crystal & symmetry & functional & bulk modulus [GPa] \\
\hline
BiAlTe3 & P21/m & PET-OMat-S (machine-learned potential) & 14 \\
tetragonal Ta$_{2}$TiSi$_{2}$ & P4/mbm, #127 & PET-OMat-S (machine-learned potential) & 187 \\
NaSr2O6At & Fm-3m & PET-MAD-S 1.6+D3(BJ) (machine-learned potential) & 93 \\
triclinic AuCuB$_{2}$S$_{4}$ & P1, #1 & DFT-PBEsol & 69 \\
monoclinic Co$_{2}$Rh$_{3}$IrRu$_{4}$ & C2, #5 & PET-OMat-S (machine-learned potential) & 253 \\
Cd2AlIn3O8 & R-3m & DFT-HSE06 & 154 \\
orthorhombic ordered Rb$_{0.5}$Na$_{0.5}$Mg$_{0.25}$Cd$_{0.75}$Bi & Fmm2, #42 & DFT-r2SCAN & 18 \\
RbLiCd3O4 & Cm & MACE-MPA-0+D3(BJ) (machine-learned potential) & 66 \\
orthorhombic Mo$_{2}$VNbB$_{4}$ & Amm2, #38 & DFT-PBEsol & 305 \\
monoclinic BiAlS$_{2}$ & P2/c, #13 & PET-OMat-S (machine-learned potential) & 69 \\
LaIr2SnSb & P4/nmm & DFT-PBEsol & 145 \\
AgAlSTe & Cc & DFT-HSE06 & 53 \\
orthorhombic PtCs$_{2}$I$_{2}$Br$_{2}$ & Pmm2, #25 & PET-OMat-S (machine-learned potential) & 7 \\
cubic Pd$_{4}$FeZr & F$\bar{4}$3m, #216 & PET-OMat-S (machine-learned potential) & 147 \\
Ti4MoIr3 & I4/mmm & DFT-PBEsol & 237 \\
orthorhombic Ga$_{4}$Al$_{4}$Ti$_{4}$Cd$_{3}$Li & Fmm2, #42 & MACE-MPA-0 (machine-learned potential) & 94 \\
monoclinic CdCs$_{2}$SbH & P2$_{1}$/m, #11 & DFT-PBEsol & 14 \\
monoclinic ordered Cd$_{0.6}$Zn$_{0.4}$Se$_{0.2}$Te$_{0.4}$S$_{0.4}$ & Pm, #6 & Stillinger-Weber (force field) & 62 \\
orthorhombic Sc$_{2}$Y$_{2}$Sb$_{3}$Te & Cmmm, #65 & PET-OMat-S (machine-learned potential) & 60 \\
wolframite-type TaGaO$_{4}$ & - & SevenNet-0+D3(BJ) (machine-learned potential) & 194 \\
tetragonal ordered Cs$_{0.25}$Rb$_{0.75}$SrSb & I4mm, #107 & DFT-r2SCAN & 16 \\
monoclinic ordered Sn$_{0.5}$Si$_{0.25}$Ge$_{0.25}$N & Cm, #8 & PET-OMat-S (machine-learned potential) & 111 \\
orthorhombic Ru$_{5}$Mo$_{2}$W & Fmm2, #42 & DFT-r2SCAN & 310 \\
cubic ordered CrFe$_{2}$Al$_{0.75}$Ga$_{0.25}$ & P$\bar{4}$3m, #215 & MACE-MPA-0 (machine-learned potential) & 144 \\